DFT results

Compound; Space group; Case; observed; Method; Theoretical electronic band gap [eV]
Ag2CuSn; Pmm2; 20 GPa; -; revPBE; 0.0
Sr2Zr2Se3Te3; Amm2; -; -; r2SCAN+rVV10; 0.0
TiCrAlC; P3m1; 6 GPa; -; DFT-PBEsol; 0.0
Ga3P2As; P-3m1; -; -; WC; 0.0
CoCuIn; P6_3/mmc; -; -; DFT-PBEsol; 0.0
B2AsSb; P3m1; -; -; r2SCAN+rVV10; 0.7
wurtzite LiBr; P63mc; -4.5% uniaxial strain along [1-100], other dimensions held; unstrained LiBr (rock salt, Fm-3m): band gap 7.6 eV (mostly low-temperature values); B3PW91; 6.7
TiMoTe4; P-6m2; -1.5% biaxial strain in the (0001) plane; -; DFT (LDA); 0.0
Sr2HfPbO6; Amm2; -; -; DFT-PBEsol; 0.9
In2GaAlS6; R3; 2 GPa; -; HSE06@PBE; 1.8
KNbO3; Amm2; started as Pm; -; HSE06@PBE; 4.0
antifluorite Li2Te; -; -3% [001] uniaxial strain; -; HSE06@PBE; 2.9
Cd3HgTe4; P3m1; -; Cd0.75Hg0.25Te (alloy, F-43m): optical gap 1.15 eV (film, electrodeposited as x = 0.72, annealed at 300 C with Hg loss, optical absorption); PBEsol+D3; 0.2
WSe3; P4/ncc; -; -; revTPSS; 0.6
AuCu3Sn4; P-3m1; [11-20], [1-100] shear strain component = +1.2%; -; DFT-PBE; 0.0
YVSe2Te2; P-6m2; -; -; hybrid DFT (HSE06); 0.0